1. Zn_i at the a-SiO2/a-InGaZnO4 interface (model no. 2), within amorphous SiO2, 0.7 Å off interface 1, attached to 4 O in charge state q = +2, to 4 O in charge state q = 0: HSE06 (remark: one site in one model; one charge is only metastable; includes a wider rearrangement of the stack; this method missed its lab check; includes rebonding) charge transition level above the a-InGaZnO4 VBM for +1 → +2, at the fixed geometry of the initial charge state 0.91 eV, E_rel (q: +1 → +2, after the vertical transition) 2.37 eV, total mass-weighted displacement, +2/+1 15.1 amu^½ Å